compound	symmetry	case	theory	electron affinity [eV]
Sr2La2O5(001) surface	No. 64	10.2 Å thick film	SOGGA	1.30
SnPt2Se6	-	tin-site lead in a sheet, 1-in-4 replacement	r2SCAN	4.64
Pb2CdSeTe2(11-20) surface	No. 156	4.4 Å thick film	MS1	3.77
Sn3GeSe4(010) surface	No. 13	16.6 Å thick film	rMS-RPBEl	3.87
Nb2Mo2O11	R-3m	sheet, 1 layer	mTASK	5.74
CaPtH4	-	slab model of the (001) surface, ~10 Å thick, indexed on the ordered crystal's axes	HSE06	4.31
ScOBr	-	sheet	HSE12	3.02
In6Ga2TeSe7	-	neutral antisite tellurium on the gallium sublattice (next to 1 In, 1 Se and 2 Te) in a sheet, 32-atom host supercell	r2SCAN	4.86
InGaAl2P4(100) surface	No. 121	11.1 Å thick film	r2SCAN+rVV10	4.16
Sn3GeS4Se4	-	neutral antisite sulfur on the selenium sublattice (site 3 of 4) in a sheet, 36-atom host supercell	rev-vdW-DF2	5.62
K3VO4(100) surface	No. 121	13.9 Å thick film	HISS	1.42
LaVO4(001) surface	No. 88	8.9 Å thick film	r2SCAN+SOC	3.70